compound & space group & system & functional & remark & result & expt. \\
\hline
CdUF6 & #225 & - & r2SCAN+rVV10 & the magnetic order is undecided & maximum local magnetic moment 1.66 Bohr magnetons; saturation magnetization 0.14 T; ferromagnetic stabilization energy relative to the lowest competing magnetic order 0.0 meV per magnetic atom & - \\
PdSe2O5 & C2/c & - & HSE & - & calculated E_g (direct) 2.86 eV; calculated band-gap energy (incl. SOC) 2.85 eV & - \\
Sc3Te2Se2 & #12 & - & r2SCAN+rVV10 & - & net magnetization 0.00 μB/atom & - \\
Ho2Al3(101) & #43 & - & r²SCAN & - & E_surf 1.38 J/m² & - \\
LiVP4O12·6H2O & #2 & - & r2SCAN+rVV10 & - & bulk modulus 25 GPa & - \\
Mn2Fe3(010) & #15 & - & r²SCAN & - & work function 4.05 eV & - \\
Ni2CuSn & Fm-3m & - & r²SCAN & - & ΔH_f -0.10 eV/atom & - \\
Ba24Zr5MoO36(120) & #147 & - & r²SCAN & - & E_surf 0.65 J/m² & - \\
Ca2Pt2Ga & #15 & neutral Ca vacancy (V_Ca), at the Ca-rich extreme & DFT-LDA & - & formation energy 3.01 eV & - \\
Mn21O40 & #1 & - & r2SCAN+U & - & volume 11.0 A^3/atom & - \\
Ga7Te10 & #155 & Sb dopant on a Te site (Sb_Te) & r2SCAN+rVV10, against HSE06's band edges & - & donor depth below E_c 0.71 eV; acceptor charge transition level referenced to the VBM 1.09 eV; trap depth of the deepest defect level, relative to the nearest band edge 0.71 eV; defect-related photoluminescence (PL) peak energy 0.90 eV; classical capture barrier 1.02 eV & - \\
TaNb4C4(310) & #87 & - & r²SCAN & - & E_surf 2.02 J/m² & - \\
Al4SiO8 & C2/m & - & GGA-PBEsol & - & shear modulus μ 109 GPa; tensile modulus 275 GPa & - \\
Zr3SiO(130) & #63 & - & r2SCAN+rVV10 & - & E_surf 1.78 J/m² & - \\
La3Ni2B2N3 & I4/mmm & - & r²SCAN & - & volumetric mass density 7.06 g/cm3; energy relative to the most stable decomposition products 14 meV atom⁻¹; E_coh 5.93 eV/atom; total DOS at the Fermi energy 0.35 per eV per atom & density = 6.942 g/cm³ (tetragonal, calculated from X-ray cell) \\
CdGaPS & R3m & - & a search for surface states (r2SCAN) & - & calculated intrusion of empty surface bands into the bulk gap 0.00 eV; calculated intrusion of filled surface bands into the bulk gap 0.00 eV; calculated part of the energy gap E_g taken up by surface states 0.00 eV & - \\